PBEsol gives ordered NaMg₀.₅Zn₀.₅Sb₀.₅As₀.₅ (Pmm2) a volume of 23.8 Å³/atom.